Calculated properties

Within r2SCAN+rVV10, cation-codoped polar orthorhombic ZrO<sub>2</sub> containing Sr (3.12% of cation sites) and Ta (6.25% of cation sites) (stress-free, one Zr<sub>29</sub>Ta<sub>2</sub>SrO<sub>64</sub> SQS, homogeneous ferroelectric reversal along the tetragonal-mediated path) is found to have a transition-state volume per cation of 34.17 Å³ and a computed band gap (at the transition state) of 4.29 eV.

rock salt AlN with In on 8.33% of the cation sites and La on 8.33% of the cation sites (stress-free, one quasi-random Al40In4La4N48 cell) was studied in r2SCAN+rVV10, where its volume per cation site equals 19.52 Å³.